Task: estimate the ωB97M-V//ωB97X-D3(BJ) result for the gas-phase dissociative ionization e⁻ + AlH3(PMe3) → AlH3⁺ + PMe3 + 2 e⁻ (remark: not checked against measurements).
Answer: thermochemical threshold energy at 0 K 11.44 eV

Q: What does PBE0-D3(BJ)//ωB97X-D3(BJ) give for the gas-phase dissociative electron attachment e⁻ + HfMeCl2 → HfCl2 + CH3⁻ (remark: not checked against measurements)?
A: The thermochemical threshold energy at 0 K is 3.26 eV.

Q: What does r²SCAN-D4//ωB97X-D3(BJ) give for the gas-phase dissociative ionization e⁻ + Zr(iPr)Cl3 → Zr(iPr)Cl2 + Cl⁺ + 2 e⁻ (remark: not checked against measurements)?
A: The thermochemical threshold energy at 0 K is 18.09 eV.

Task: estimate the PBE0-D3(BJ)//ωB97X-D3(BJ) result for the gas-phase ion-pair formation e⁻ + LaCl3(SMe2) → LaCl3⁻ + Me2S⁺ + e⁻ (remark: not checked against measurements).
Answer: thermochemical threshold energy at 0 K 8.09 eV

Q: What does CCSD(T)//ωB97X-D3(BJ) give for the gas-phase ion-pair formation e⁻ + Si(allyl)Me3 → Si(allyl)Me2⁺ + CH3⁻ + e⁻ (remark: not checked against measurements)?
A: The thermochemical threshold energy at 0 K is 9.77 eV.

Task: estimate the r²SCAN-D4//ωB97X-D3(BJ) result for the gas-phase dissociative ionization e⁻ + Rh(PF3) → Rh + PF3⁺ + 2 e⁻ (remark: not checked against measurements; a ground state's spin is unsure; an atom's spin-orbit lowering may be too small).
Answer: thermochemical threshold energy at 0 K 13.35 eV

Q: What does PBE0-D3(BJ)//ωB97X-D3(BJ) give for the gas-phase dissociative electron attachment e⁻ + allyl → CH2CHCH⁻ + H (parent molecule: allyl radical) (remark: not checked against measurements)?
A: The thermochemical threshold energy at 0 K is 3.85 eV.

Q: What does ωB97M-V//ωB97X-D3(BJ) give for the gas-phase dissociative electron attachment e⁻ + Ru(dmbd)(CO)2 → Ru(dmbd)(CO)⁻ + CO (dmbd: 2,3-dimethylbutadiene) (remark: not checked against measurements)?
A: The thermochemical threshold energy at 0 K is 1.05 eV.